First-principles data

CuSnPTe (space group R3m, No. 160), on the lattice of CuSnAsTe; GGA-PBEsol; lowest zone-center optical phonon frequency (negative if imaginary): 46.06 1/cm
CaSe2 (space group C2/m); SCAN+rVV10; ΔHf: -1.4 eV per atom
In2Ga2AlP5 (space group R3m, No. 160); BEEF-vdW; volume per atom: 23 Å3/atom
Mg6NPBi2 (space group Fm-3m, No. 225); r2SCAN+rVV10; volume per atom: 20 Å3/atom
RuPt (space group P4/mmm, No. 123); DFT-LDA (remark: doubtful); mixing enthalpy (reference states: Pt and Ru, both in space group Fm-3m): 10.62 meV per atom
InN (space group R3m); HLE17 (remark: doubtful: the gap is so narrow that the bands may be crossed or inverted); calculated direct band gap: 0.115 eV; vs experiment: InN (wurtzite, P63mc): band gap = 0.7 eV (298 K, approximate)
K4SiCN4 (space group C2/m, No. 12); GGA-PBEsol; Hill-averaged shear modulus GH: 11.66 GPa; isotropic Young's modulus in the Voigt–Reuss–Hill (VRH) scheme: 30.80 GPa; maximum phonon frequency at Γ (simulation cell): 1942 1/cm; Poisson's ratio (Voigt–Reuss–Hill average): 0.320; polycrystalline P-wave velocity: 4.540 km/s; transverse acoustic velocity vT in polycrystalline form: 2.334 km/s
Sr2MoH2 (space group Fmmm, No. 69); HISS; calculated band-gap energy: 0.0 eV